Calculated properties

compound; space group; functional; result
Ni(ClO4)2; R-3; r2SCAN+rVV10; ΘCW 5.9 K
intermetallic DyZnAl; P63/mmc; r2SCAN; "spectral width of the hyperbolic regime 0.00 eV; average imaginary part of the interband relative permittivity (800–2500 nm) 20"